Ti6Ru7Sb3 (P3m1) | DFT (r2SCAN) | net magnetic moment μ 0.00 μB/atom
CaNaSb (#129) | DFT (r2SCAN) | net magnetic moment μ 0.00 μB/atom
CaPtN (P-6m2) | r²SCAN+rVV10 | net magnetic moment μ 0.00 μB/atom
GaIn2FeTe4 (#5) | r²SCAN+rVV10 | net magnetic moment μ 0.00 μB/atom
CuSr2O2Cl2 (#139) | DFT (r2SCAN) | net magnetic moment μ 0.00 μB/atom
ordered Sn0.5Ge0.5I2 (#4) | HSE06+D3 | net magnetic moment μ 0.00 μB/atom
TiHf2GeO8 (#82) | r²SCAN+rVV10 | net magnetic moment μ 0.00 μB/atom
BiLi11O7 (#15) | DFT (r2SCAN) | net magnetic moment μ 0.00 μB/atom
TlSbS2 (#11) | DFT-PBE | net magnetic moment μ 0.00 μB/atom
clinopyroxene ZnSiO3 (#15) | DFT (r2SCAN) | net magnetic moment μ 0.00 μB/atom
ordered Hf0.5Ti0.5B (#11) | DFT (r2SCAN) | net magnetic moment μ 0.00 μB/atom
KAgI2 (I4/mcm) | r²SCAN+rVV10 | net magnetic moment μ 0.00 μB/atom
ordered Cs0.5Li0.5ReO4 (#147) | r²SCAN+rVV10 | net magnetic moment μ 0.00 μB/atom
laurionite-type BaOHI | r²SCAN+rVV10 | net magnetic moment μ 0.00 μB/atom
Ta2TlCsSe6 (#1) | r²SCAN+rVV10 | net magnetic moment μ 0.00 μB/atom
InScBi2O6 (#146) | DFT (r2SCAN) | net magnetic moment μ 0.00 μB/atom
CaLiSBr (#129) | DFT (r2SCAN) | net magnetic moment μ 0.00 μB/atom
AlAuTi (#194) | r²SCAN+rVV10 | net magnetic moment μ 0.00 μB/atom
IrDySi3 (#107) | DFT (r2SCAN) (remark: 4f moments left out) | net magnetic moment μ 0.00 μB/atom
ZnLiKO2 (#62) | DFT (r2SCAN) | net magnetic moment μ 0.00 μB/atom
Ti4C3N (#139) | DFT (r2SCAN) | net magnetic moment μ 0.00 μB/atom
Bi2Ge2As2Se3 (#164) | r²SCAN+D4 | net magnetic moment μ 0.00 μB/atom
ordered Rb0.5K0.5O (#189) | hybrid DFT (HSE06) | net magnetic moment μ 0.00 μB/atom
SnPbHf6 (#200) | DFT-PBEsol | net magnetic moment μ 0.00 μB/atom